Simulation summary

When a pair made of gallium on the titanium site and a vacant oxygen site in rutile (TiO2) (charge +2, spin 1/2, about C1 symmetry, nucleus: Ti with 6 O at 1.80 to 2.18 Å, 2.18 Å from the atom with the most spin) is calculated with DFT-HSE06, the ⁴⁷Ti isotropic hyperfine coupling constant is 2.71 MHz, the ⁴⁷Ti anisotropic hyperfine coupling b (A∥ = a + 2b) is 0.17 MHz, the nuclear quadrupole coupling constant CQ of ⁴⁷Ti is -20.1 MHz, the quadrupolar asymmetry parameter ηQ is 0.70, the spin density integrated over the atom's Voronoi cell is -0.013 electrons and the s-orbital spin population in the atom's PAW sphere is -0.001 electrons.